Computed values

formula	symmetry	measured	functional	remark	formation energy from the elements [eV atom⁻¹]
In2GaAl2Sb5	Imm2	-	LDA	-	-0.1
Y3Sc2InN6	Cm	-	PET-OMat-S (machine-learned potential)	-	-1.5
TiCoNiAg	No. 99	-	PBE	-	-0.1
Sn4BNS2	No. 164	-	PBE	doubtful: it includes the strain energy of another functional's geometry	0.3
InF3	Fm-3m	InF3 (R-3c): formation enthalpy -1189 kJ/mol	WC	-	-2.1
Rb2PbSnBr6	P4/mmm	-	PET-OMat-S+D3(BJ) (machine-learned potential)	-	-1.4
Y3Si2I	No. 164	-	PET-OMAD-S (machine-learned potential)	-	-0.9
Li4CdGeO4	No. 12	-	MACE-MPA-0 (machine-learned potential)	-	-1.5
SnO2	No. 15	SnO2 (tetragonal, P42/mnm): formation enthalpy -580.7 kJ/mol (298 K)	SevenNet-0 (machine-learned potential)	-	-1.4
VNbO4	Imm2	-	PBEsol	doubtful: it includes the strain energy of another functional's geometry	-2.4
GaAl5P3As3	No. 156	-	PBEsol	-	-0.5
ZnSnGe2O4	No. 107	-	LDA	-	-1.3
Sb10S3	No. 166	-	r2SCAN+rVV10	doubtful: it includes the strain energy of another functional's geometry	-0.1
B8NAs4Sb3	No. 156	-	LDA	-	0.3
Pb2SnSe3	No. 164	-	r²SCAN	-	-0.6
La2V3Ge4Si	No. 72	-	PBE	-	-0.4
Cr13CoP6	No. 156	-	PBE	-	-0.3
FeCoB2	P21/m	-	PET-OMat-S (machine-learned potential)	-	-0.4
SnO	No. 216	SnO (tetragonal, P4/nmm): formation enthalpy -286 kJ/mol	LDA	-	-0.8
Sn3Si2C3	No. 6	-	PBEsol	-	0.6
Ag2MnSiO4	No. 31	-	PBE+U	-	-1.8
Rb4Cu3FeF12	No. 38	-	PBE+U	-	-2.5
Ag3Bi2SbS6	No. 164	-	SevenNet-l3i5 (machine-learned potential)	-	-0.2
Mn6IrPt	No. 187	-	LDA	doubtful: it includes the strain energy of another functional's geometry	-0.2